tetragonal TiTaMn2Ir2Al2 [P-4m2, #115]
functional: r²SCAN
density of states at the Fermi energy: 0.054 per eV per atom

rhombohedral Sn3P4 [R-3m, #166]
functional: r2SCAN+rVV10
density of states at the Fermi energy: 0.21 per eV per atom

monoclinic Y2Ru2CP2 [C2/m, #12]
functional: r²SCAN
density of states at the Fermi energy: 0.55 per eV per atom

rhombohedral Sc5In2 [R-3m, #166]
functional: r²SCAN
density of states at the Fermi energy: 0.82 per eV per atom

orthorhombic Ca7Rh2Au2 [Imm2, #44]
functional: r²SCAN
density of states at the Fermi energy: 0.40 per eV per atom

hexagonal HfN [P63/mmc, #194]
functional: r²SCAN
density of states at the Fermi energy: 0.22 per eV per atom

tetragonal MoFe3Pt12 [P4/mmm, #123]
functional: r²SCAN
density of states at the Fermi energy: 0.67 per eV per atom

tetragonal Y2MgIn9 [P4/mmm, #123]
functional: r²SCAN
density of states at the Fermi energy: 0.43 per eV per atom

tetragonal Y2RhIr3Si4 [P-4m2, #115]
functional: r²SCAN
density of states at the Fermi energy: 0.46 per eV per atom

tetragonal CaCo2SiP [I4mm, #107]
functional: r²SCAN
density of states at the Fermi energy: 0.47 per eV per atom

orthorhombic Y2AuGe [Amm2, #38]
functional: r²SCAN
density of states at the Fermi energy: 0.31 per eV per atom

tetragonal Ba2Pt4CuIn3 [P-4m2, #115]
functional: r²SCAN
density of states at the Fermi energy: 0.48 per eV per atom

monoclinic FrCo5Se8 [C2/m, #12]
functional: r²SCAN
density of states at the Fermi energy: 0.083 per eV per atom

tetragonal ordered Hf0.5Ti2.5Ru2 [P4/mmm, #123]
functional: r²SCAN
density of states at the Fermi energy: 0.45 per eV per atom

LaMnGa6 [P4/mmm]
functional: r²SCAN
density of states at the Fermi energy: 0.31 per eV per atom

tetragonal LaYBi [I4/mmm, #139]
functional: r2SCAN+rVV10
density of states at the Fermi energy: 0.77 per eV per atom

Sr2ZnGa3 [Cm]
functional: r²SCAN
density of states at the Fermi energy: 0.31 per eV per atom

cubic KNpB12 [Fm-3m, #225]
functional: r²SCAN
density of states at the Fermi energy: 0.032 per eV per atom

tetragonal Pt5TlP [P4/mmm, #123]
functional: r²SCAN
density of states at the Fermi energy: 0.19 per eV per atom

tetragonal SrPdPtSn2 [P4/nmm, #129]
functional: r²SCAN
density of states at the Fermi energy: 0.43 per eV per atom

CaSnS2F [P4/nmm]
functional: r2SCAN+rVV10
density of states at the Fermi energy: 0.13 per eV per atom

Cu4Au5Zn [P4/mmm]
functional: r²SCAN
density of states at the Fermi energy: 0.28 per eV per atom

ZrNbSi [I4/mmm]
functional: r²SCAN
density of states at the Fermi energy: 0.45 per eV per atom

Sr4Pd2Au [Cm]
functional: r²SCAN
density of states at the Fermi energy: 0.38 per eV per atom